Q: What does DD-PBE0 on r²SCAN geometries give for an extra Y atom in amorphous silicon oxycarbide with 9% C and no H (mean over cells' lowest sites) (remark: not checked against measurements; the glass is a bond-switching model)?
A: The transition level above valence band (+1/0) is 5.41 eV.

Q: What does r²SCAN+rVV10 give for Bi_3/hydroxylated α-Al₂O₃(0001) with 15.3 μ-OH per nm² (no reaction with the surface) (remark: this method missed its lab check; the flat form isn't level)?
A: The energy of the heaped or upright form less the flat-lying form is 0.43 eV.

Q: What does HSE06 on r²SCAN geometries give for a Zn atom (neighbours O at 1.88, 1.88 and 1.90 Å; nearest metal Zn at 2.80 Å; 1.69 Å from the defect) at an O vacancy with one H 4.0 Å away (charge 0; as H on metal; the missing O was bonded to 1 Ga and 3 Zn; the metals nearest to the vacant site are Zn at 1.6 Å, Zn at 1.7 Å, Zn at 1.8 Å, Zn at 3.5 Å and Zn at 3.5 Å) in non-crystalline In–Ga–Zn oxide with [In]:[Ga]:[Zn] = 1:3:6 (remark: not checked against measurements; a learned potential made the glass; the isotropic part lacks core polarization; this form is never the stable one in HSE06)?
A: The isotropic ⁶⁷Zn hyperfine coupling is -8.2 MHz, the principal ⁶⁷Zn hyperfine value (smallest in size) is -1.7 MHz, the principal ⁶⁷Zn hyperfine value (middle in size) is -10.4 MHz and the principal ⁶⁷Zn hyperfine value (largest in size) is -12.6 MHz.

Task: estimate the harmonic transition-state theory on optB88-vdW//rev-vdW-DF2 result for the reaction HI* + O* → OH* + I* on Al/Cu-terminated θ-CuAl2(101) (remark: the same calculation in rev-vdW-DF2 missed its lab check on barriers).
Answer: log10 of the forward rate constant in s⁻¹ (200 °C, per site at unit coverages) 10.4, log10 of the forward rate constant in s⁻¹ (300 °C, per site at unit coverages) 10.6, log10 of the forward rate constant in s⁻¹ (400 °C, per site at unit coverages) 10.8 and log10 of the backward rate constant in s⁻¹ (300 °C, per site at unit coverages) 4.7